Simulation summary

Formula  Symmetry  Case  Theory  Remark  Result
bare Ru(0001)  -  surface Ru atom (bonded to H and 9 Ru; level with the adsorbate-free surface's top heavy atom; one of 2 alike) beside intact adsorbed Ta(NtBu)(NEt2)3, coverage 0.63 per nm²  RPBE ΔSCF on r2SCAN+rVV10 geometries  its lab check passed, but had no case like this  core-level Ru 3d5/2 binding energy (from the Fermi level, calibrated to one measured line) 279.67 eV; core-level Ru 3d5/2 binding-energy shift (relative to the substrate's own line) -0.33 eV
6-atom magnesium nucleus on the clean ZrN(100) surface  -  prior to any reaction with the substrate  DFT (PBEsol)  the same calculation in r2SCAN+rVV10 missed its lab check; a larger cell may hold a lower, longer shape  energy of the heaped or upright form less the flat-lying form 1.20 eV
0.7 nm⁻² HF adsorbed on β-Si<sub>3</sub>N<sub>4</sub>(0001) with 6.0 nm⁻² NH<sub>2</sub> and 6.0 nm⁻² NH  -  periodic surface cell, 1.50 nm² in area  r2SCAN+rVV10  -  mean Bader charge before the modification (lifted surface N bonded to 1 H of the added atoms) -1.57 e; mean Bader charge after the modification (lifted surface N bonded to 1 H of the added atoms) -1.10 e
C-type yttrium oxide  -  calcium replacing yttrium (Ca<sub>Y</sub>), ground-state structure at each charge state q  r2SCAN meta-GGA  not checked against measurements  lowest principal value of the elastic dipole (positive if it expands the crystal) (charge -1, Fermi level at the valence band top) 2.2 eV; middle principal value of the elastic dipole (positive if it expands the crystal) (charge -1, Fermi level at the valence band top) 2.2 eV; highest principal value of the elastic dipole (positive if it expands the crystal) (charge -1, Fermi level at the valence band top) 3.4 eV
3C-SiC  F-43m  Au on Si's site, 3C polytype, charge -2, spin 1/2, about Cs symmetry, nucleus: C with 4 Si at 1.87 to 1.91 Å, 2.92 Å from the atom with the most spin, mean of 2 alike  HSE06 hybrid DFT  -  isotropic ¹³C hyperfine coupling a 15.9 MHz; axial ¹³C hyperfine coupling b (A∥ = a + 2b) 2.91 MHz; net spin on the atom (in its Voronoi cell) 0.027 electrons; net s spin on the atom (in its PAW sphere) 0.003 electrons; net p spin on the atom (in its PAW sphere) 0.015 electrons
solid Fe(C5H4Br)(C5H5) (C5H4Br has SMILES Brc1ccc[cH-]1)  -  molecular crystal, SG P21/c, 8 f.u./primitive cell  PBE0-D4//rev-vdW-DF2  the same calculation in rev-vdW-DF2 missed its lab check on differences between like compounds  static sublimation energy (no vibrations) 81.3 kJ/mol; sublimation enthalpy at 298 K (estimated as the static energy minus 2RT) 76.4 kJ/mol; D4 dispersion part of the static sublimation energy 86.8 kJ/mol
pristine CoSi<sub>2</sub>(111) terminated by a complete Si–Co–Si triple layer  -  surface Si atom (bonded to 3 Co and 2 Si, and to Cl of the adsorbate; level with the adsorbate-free surface's top heavy atom; one of 2 alike) beside intact adsorbed GaCl3, 0.91 nm⁻² coverage  r2SCAN ΔSCF on r2SCAN+rVV10 geometries  its lab check passed, but had no case like this; partly dissociated, with a bond stretched by over 18%; at best metastable, as a reacted form is lower  core-level Si 2p3/2 binding energy (from the Fermi level, calibrated to one measured line) 99.69 eV; core-level Si 2p3/2 binding-energy shift (relative to the substrate's own line) 0.30 eV; initial-state part of the Si 2p3/2 shift (relative to the substrate's own line) 0.35 eV; final-state (screening) part of the Si 2p3/2 shift (relative to the substrate's own line) -0.05 eV
gaseous Cr(C8H12BN)(CO)3 (C8H12BN has SMILES C1=CB2CCCCN2C=C1)  -  from the P21/c crystal, 4 f.u. per primitive cell  rev-vdW-DF2  -  dipole moment 6.41 D; lowest harmonic wavenumber 37 cm-1; mean Cr-C bond length 2.042 Å; mean Cr-B bond length 2.359 Å; mean Cr-N bond length 2.196 Å
BeSe  F-43m  in shear on (111) along [11-2], other stresses relaxed  r2SCAN meta-GGA  -  volume change (at 42% shear strain) -2.2 %; volume change (at 43.8% shear strain) -2.2 %; volume change (at 44.6% shear strain) -2.1 %
wurtzite GaN  P63mc  As on N's site next to F on N's site, net spin 0 μB at charge +2 and 1 μB at charge +1, in a metastable form at charge +2  r2SCAN meta-GGA  one charge is never the lowest (negative U); this method missed its lab check  transition level above valence band (+2/+1) 1.82 eV; transition level below conduction band (+2/+1) 0.54 eV
p(2×2) asymmetric-dimer reconstruction of clean Ge(100)  -  As atom (bonded to 3 H, and to Ge of the surface) of intact adsorbed AsH3, 0.78 nm⁻² coverage  r2SCAN ΔSCF on r2SCAN+rVV10 geometries  not checked against measurements; at best metastable, as a reacted form is lower  core-level As 3d5/2 binding-energy shift (relative to As bonded to 3 H in gaseous AsH3) -0.69 eV; initial-state part of the As 3d5/2 shift (relative to As bonded to 3 H in gaseous AsH3) 2.16 eV; final-state (screening) part of the As 3d5/2 shift (relative to As bonded to 3 H in gaseous AsH3) -2.85 eV
SiO<sub>2</sub>(101) (α-cristobalite, OSiMe3: 2.4 nm⁻², OH: 2.4 nm⁻²)  -  C atom (in a molecule with no bond to the surface; bonded to 3 H and N; one of 8 alike) of intact adsorbed Zr(NMe2)4, 0.61 nm⁻² coverage  r2SCAN on r2SCAN+rVV10 geometries  one of several forms of this termination  Bader charge of C (ground state) 0.41 e; Bader charge of C (with the core hole, counting its charge) -0.74 e; adsorbate's gain of Bader electrons with the core hole (which overstates the charge transfer) 0.05; range of the initial-state C 1s shifts over the like atoms (highest less lowest) 0.35 eV
cleavage of the Ti–O bond by HCl in water for the Ti(OH)F<sub>2</sub>-OTi(OH)<sub>3</sub> cluster model of TiO<sub>2</sub>  -  route starting with metal binding of the new group, in 1 M pre-associated etchant with 3 extra explicit solvent waters  ωB97M-V/SMD//B3LYP-D4  this method missed its lab check; the vibrations don't confirm a saddle; includes the metal's uptake of water; the metal may hold too few waters; forms with a further bridge, which can be much lower, were left out  Gibbs energy of the first transition state relative to the separated reactants (Ti-Cl forms, 25 °C) -4.7 kJ/mol
RhCl(PF₃)₂* dissociation to Rh(PF₃)₂* + Cl* on CH₃/Rh(111) with 6.4 CH₃ species/nm²  -  1.57 nm² surface supercell  rev-vdW-DF2  this method missed its lab check on clean surfaces' barriers; the saddle has no imaginary mode on a rigid slab; any barrier to entering the layer is left out  energy of the transition state relative to the gas-phase reactant -2.49 eV
Mo(110), with half a layer of O in threefold hollows (2×1)  -  one impact of a neutral 50 eV Ar atom, incident at 75° from the normal, on a line that passes 1.77 Å from O 1.1 Å above the top and 0.94 Å from O 1.1 Å above the top, slab at 0 K  r2SCAN molecular dynamics  one trajectory, not a mean  kinetic energy of the atoms that stay (at the run's end, after 217 fs) 1.90 eV; gain in potential energy (at the run's end, after 217 fs) 3.02 eV; energy carried off by the damping that stands for the surrounding solid (at the run's end, after 217 fs) 1.44 eV
diamond (Fd-3m) with As on 1.56% of the C sites (2.8×10²¹ cm⁻³)  -  periodic array of neutral dopants, at the undoped r2SCAN lattice, no spin-orbit coupling  r2SCAN meta-GGA  the same calculation in HSE06 missed its lab check  calculated change in the band gap (undoped host with as many electrons in jellium) -0.014 eV; optical effective mass (undoped host with as many electrons in jellium) 0.430 m_e; unscreened plasma energy (undoped host with as many electrons in jellium) 2.98 eV
a Ga vacancy near the interface of pseudomorphic Al0.25Ga0.75N on GaN(0001)  -  1.6 Å into the Al0.25Ga0.75N from interface 1, the Ga face, (0001), of GaN against Al0.25Ga0.75N, at a site bonded to 4 N  HSE06 hybrid DFT  one site in one model; one charge is only metastable; the defect moves or rebonds away from this site; this method missed its lab check  transition level above valence band of GaN (+4/+3) -0.01 eV; transition level below conduction band of GaN (+4/+3) 3.22 eV; transition level above valence band of Al0.25Ga0.75N (+4/+3) 0.19 eV; transition level below conduction band of Al0.25Ga0.75N (+4/+3) 3.52 eV
the gas-phase ligand exchange PtH(CH3)2Cp + BH3 → PtH2(CH3)Cp + BH2CH3  -  -  ωB97X-D3(BJ)  -  Pt-H distance (new bond in the first product) 1.54 Å; Pt-H Mayer bond order (new bond in the first product) 0.88; Hirshfeld charge on the Pt in the first product 0.34 e; B-C distance (new bond in the second product) 1.56 Å; B-C Mayer bond order (new bond in the second product) 1.16; Hirshfeld charge on the B in the second product 0.18 e
amorphous 2:1:2 indium-gallium-zinc oxide  -  O atom (bonded to 1 Ga and 3 Zn; 3.07 Å from the defect) at an O vacancy (charge +2; the missing O was bonded to 1 In and 3 Zn; nearest metals Zn at 1.9 Å, Zn at 2.4 Å, Zn at 2.4 Å, In at 2.6 Å and Zn at 3.1 Å)  r2SCAN meta-GGA  such values missed their lab check; a learned potential made the glass; the sign means little, as η is near 1  quadrupole coupling C_Q of ¹⁷O 2.77 MHz; field-gradient asymmetry η 0.93
Ti<sub>3</sub>AlC(001)/amorphous HfO<sub>2</sub>/Ti<sub>3</sub>AlC(001)  -  Al atom (bonded to 1 H at 1.78 Å, 1 O at 1.97 Å and 4 Ti at 2.74 to 2.88 Å; bonded to the added H; in the electrode's outer plane) at interstitial H (0.9 Å outside the electrode's outer plane) in a stack  r2SCAN ΔSCF  atoms' shifts narrowly missed their lab check; one small model of the interface; the stack's own moments are left out  core-level Al 2p binding energy (from the Fermi level, calibrated to one measured line) 72.82 eV
fluorinated (-111) face of monoclinic-phase HfO<sub>2</sub> carrying 18.3 fluorine atoms per square nanometer  -  surface F atom (bonded to Hf; 0.5 Å below the adsorbate-free surface's top heavy atom) beside intact adsorbed CF3COOH, 0.76 nm⁻² coverage  r2SCAN on r2SCAN+rVV10 geometries  the surface is metastable, as it has a lower form; a bond of the surface opens  Bader charge of F (ground state) -0.68 e; Bader charge of F (with the core hole, counting its charge) 0.04 e
amorphous indium zinc oxide with an atomic In:Zn ratio of 2:1  -  O atom (neighbours Zn at 1.96 Å (which has 4 O), In at 2.04 Å (5 O), In at 2.13 Å (6 O)), undefected host, quenched structure no. 6, broadening width 1 eV, energies corrected to reproduce the experimental peak in ZnO  r2SCAN with a full core hole  such values missed their lab check; a learned potential made the glass  onset of the O K-edge absorption (where the cross-section reaches 0.25 Mb) 531.60 eV; centroid of the O K-edge absorption (over 528 to 548 eV) 538.30 eV; peak energy of the O K-edge absorption (1st of 3 peaks) 533.5 eV; peak energy of the O K-edge absorption (2nd of 3 peaks) 536.9 eV; peak energy of the O K-edge absorption (3rd of 3 peaks) 546.0 eV
a-HfO<sub>2</sub>/1L-WS<sub>2</sub> heterostructure  -  O vacancy (charge 0; 6.2 Å into the amorphous HfO2 from the interface; nearest its centre are Hf at 2.1 Å, Hf at 2.1 Å and O at 2.4 Å) in a stack  PBEsol on HSE06+D3(BJ) geometries  atoms' shifts narrowly missed their lab check; one small model of the interface  initial-state O 1s binding-energy shift caused by the defect (one atom 3.7 Å from the defect's centre, the 3rd highest in value of 3 sorts there) -0.07 eV; initial-state O 1s binding-energy shift caused by the defect (one atom 3.7 Å from the defect's centre, the 2nd highest in value of 3 sorts there) 0.00 eV; initial-state O 1s binding-energy shift caused by the defect (one atom 3.7 Å from the defect's centre, the highest in value of 3 sorts there) 0.12 eV
isolated slab with 6 metal-atom layers built from bulk ferroelectric Pca21 HfO<sub>2</sub> in the (010) orientation  -  polar axis c, 2×1 cell, bare, doped with 2 Gd for Hf and 1 O vacancy per 53 Å² cell, dopants in the outermost cation layer at the face with the higher vacuum level before doping  one-shot HSE06 on r2SCAN+rVV10 orbitals and geometries  not checked against measurements  solution energy (taking up bixbyite Gd2O3 and giving off monoclinic HfO2) -0.099 eV per Gd
gas-phase dissociative ionization e⁻ + AlMe3(NMe3) → AlMe2(NMe3)⁺ + CH3 + 2 e⁻  -  -  CCSD(T)//ωB97X-D3(BJ)  not checked against measurements  thermochemical threshold energy at 0 K 8.37 eV
N dangling bond (backed by three Ga) with added OH near the interface of Al2O3 on GaN(0001)  -  d = 1.3 Å into GaN, interface 2: N-polar GaN(000-1)/Al<sub>2</sub>O<sub>3</sub>  r2SCAN meta-GGA  one site in one model; the site was built around H, so may be tight; a lower structure may be missing; its depth differs with its charge; not checked against measurements  passivation reaction energy (negative if exothermic) exchanging atoms with O2 molecules and H2 molecules (Fermi level at mid-gap of GaN) -1.32 eV; passivation reaction energy (negative if exothermic) from H2O, releasing 1/2 H2 (Fermi level at mid-gap of GaN) 1.17 eV
VN  Fm-3m  in shear on (001) along [110], other stresses relaxed  r2SCAN meta-GGA  in r2SCAN the structure is unstable, or nearly so, even before it's strained; run without spin, though a magnetic state lies lower at the highest stress  true shear stress (at 1.4% shear strain) 2.08 GPa; true shear stress (at 3.5% shear strain) 5.06 GPa; true shear stress (at 7% shear strain) 9.62 GPa; true shear stress (at 10.5% shear strain) 13.4 GPa; true shear stress (at 14% shear strain) 16.2 GPa; true shear stress (at 17.5% shear strain) 18.7 GPa
polar Pca2₁ HfO<sub>2</sub> with cation-site fractions of 6.25% Al and 3.12% Mo  -  zero stress, one Hf<sub>29</sub>Al<sub>2</sub>MoO<sub>64</sub> special quasirandom structure (SQS)  DFT (PBEsol)  not checked against measurements  calculated band gap (counting any defect levels) 1.92 eV
Si(001)-2x1 with a chemisorbed H layer  -  band of the wag of BH2 bonded to two Si (mixed with the antisymmetric Si-B stretch of BH2 bonded to two Si; one mode per cell) at the reacting site after the step BH3(g) + H* → BH2* + H2(g) (at a surface Si atom), computational cell 2.4 nm² in area  DFT (PBEsol)  not checked against measurements; other bonds also changed, which the equation doesn't show; the product may have lower forms  infrared intensity (per cell, field normal to the surface) 7.9 km/mol
a free-standing (001) film of 6 cation layers cut from polar orthorhombic (Pca21) Hf0.5Zr0.5O2  -  polar axis c, Hf and Zr in alternate planes, 1×2 cell, with 2 × (OH⁻ added on the positive face and H⁺ added on the negative face), doped with 1 Ta for Hf and 1 N for O per 53 Å² cell, dopants in the outermost cation layer at the polarization's positive face  LDA on r2SCAN+rVV10 geometries  not checked against measurements; includes a lasting rearrangement of the host; sensitive to the arrangement of H  change on doping in the vacuum-level step (polarization's positive face minus polarization's negative face) -0.45 eV
amorphous In-Ga-Zn oxide (In:Ga:Zn = 2:3:1)  -  O atom (bonded to 2 In and 2 Ga; 3.11 Å from the defect) at an O vacancy (charge +2; the missing O was bonded to 2 In and 2 Zn; nearest metals In at 1.8 Å, Zn at 2.0 Å, Zn at 2.3 Å, In at 3.0 Å and Ga at 3.3 Å)  LAK on r2SCAN geometries  such values missed their lab check; a learned potential made the glass  quadrupole coupling C_Q of ¹⁷O 2.25 MHz
clean (100) facet of TiN  -  ordered monolayer of the thiol C11H25NS (R-SH → RS* + ½ H2, R = 11-aminoundecyl)  r2SCAN+rVV10 on rev-vdW-DF2 geometries  not checked against measurements; a small difference, which magnifies errors  reaction energy per added molecule (on going from 3.20 to 3.74 per nm², negative if favourable) -2.2 eV; reaction energy per added molecule (on going from 3.74 to 4.48 per nm², negative if favourable) -2.3 eV